- Ba2PbHfO6 (barium lead hafnium oxide) (space group P4/mmm, tetragonal): PBE+U atomic volume 16 A^3/atom
- SnCdS2 (tin cadmium sulfide) (space group R-3m, rhombohedral), keeping the PbCdS2 lattice: HSE06@PBE calculated minimum direct energy gap 1.206 eV
- C2GeRe4SiY2 (space group Amm2, orthorhombic), ε_biax = -2.4% in the (001) plane: PBEsol energy relative to the unstrained structure 19.64 meV/atom, mean in-plane stress σ∥ (positive = tensile) -8.112 GPa
- MgCdSe2 (magnesium cadmium selenide) (space group P3m1, trigonal): LDA frequency of the lowest Γ-point optical mode (negative values denote imaginary frequencies) 37.19 1/cm
- KBiHf2O6 (potassium bismuth hafnium oxide) (space group Fm-3m, cubic): r²SCAN (remark: doubtful: it includes the strain energy of another functional's geometry) total-energy difference E − E_Amm2 165.2 meV/atom
- Bi2Sb4Se3Te6, sheet, isotropic in-plane strain of +1%: HSE06 calculated minimum direct energy gap 1.217 eV
- intermetallic Al3Ni2 (space group R-3m, rhombohedral), ε_biax = +2% in the (11-20) plane: PBEsol c lattice constant 31.32 Å, density 4.828 g/cm3, ⟨dNN⟩ 2.480 Å, min. Al–1NN distance 2.426 Å, maximum first-shell bond length around aluminum 2.924 Å, strain perpendicular to the (11-20) plane -1.731 % [experiment: unstrained Al3Ni2 (P-3m1): density = 4.787 g/cm³ (X-ray)]
- TlAlSSe (space group R3m), +1.5% biaxial strain in the (0001) plane: PET-OMat-S (machine-learned potential) frequency of the lowest Γ-point optical mode (negative values denote imaginary frequencies) 39.79 1/cm
- SSeTi, sheet: PBEsol calculated bandgap energy 0.4 eV
- GeNiPtSi (space group Pm, monoclinic), -0.75% uniaxial strain parallel to [010]: PBE average DOS within approximately ±0.2 eV of the Fermi level 0.324 states/eV per atom, energy relative to the unstrained structure 0.224 meV/atom, σ_uniaxial (tensile > 0) -0.435 GPa
- CdSn3O4 (cadmium tin oxide) (space group Cm, monoclinic): PBE atomic volume 18 A^3/atom
- Hg5S3Se2 (space group R3m): Stillinger-Weber (force field) C44 19.67 GPa, VRH Poisson's ratio 0.341, polycrystalline longitudinal elastic wave velocity vl 3.370 km s⁻¹, transverse elastic wave velocity in the polycrystal 1.657 km s⁻¹, Debye temperature ΘD from the average sound velocity 186.4 K
- GaP (gallium phosphide) (space group F-43m, cubic), keeping the InP lattice: RPBE polycrystalline shear modulus in the Voigt-Reuss-Hill approximation 30.83 GPa, isotropic Young's modulus in the Voigt–Reuss–Hill (VRH) scheme 57.09 GPa, C11 55.60 GPa, C12 -2.95 GPa, C44 31.92 GPa, VRH Poisson's ratio -0.074 [experiment: unstrained GaP (zincblende, F-43m): shear modulus = 58 GPa (isotropic polycrystal average), Young's modulus = 142.9 GPa (isotropic polycrystal average), Poisson's ratio = 0.307]
- Zr2Hf3N5 (zirconium hafnium nitride) (space group I4/mmm, tetragonal): PET-OMat-S (machine-learned potential) polycrystalline shear modulus in the Voigt-Reuss-Hill approximation 132.3 GPa, isotropic Young's modulus in the Voigt–Reuss–Hill (VRH) scheme 336.8 GPa, C11 414.4 GPa, C12 208.5 GPa, C13 118.8 GPa, C33 506.0 GPa
- MnBi2VO6 (manganese bismuth vanadium oxide) (space group C2/c, monoclinic): PBE+U a-axis lattice constant 9.550 Å, lattice constant b 5.787 Å, c lattice constant 9.894 Å, ∠(a, c) of the conventional cell 108.4 degrees
- intermetallic MnFeCo6 (space group P4/mmm, tetragonal), keeping the MnFePt6 lattice: revPBE magnetic moment per atom 2.2 μB per atom